Calculations on IrSiTe (space group P21/c) with r²SCAN with spin–orbit coupling (remark: The undoped crystal's own electrons and holes change the coefficient by 10 μV/K or more up to 10¹⁸ per cm³ at 900 K, and the second set's often at heavier doping and lower temperature too. Those values hang on the gap, and on giving electrons and holes the same relaxation time. r2SCAN usually makes a gap too narrow. HSE06 gives these bands a gap of 1.51 eV) yield an intrinsic electrical conductivity divided by the relaxation time at 600 K of 0.00025 ×10¹⁸ per Ω m s and an intrinsic electrical conductivity divided by the relaxation time at 900 K of 0.019 ×10¹⁸ per Ω m s.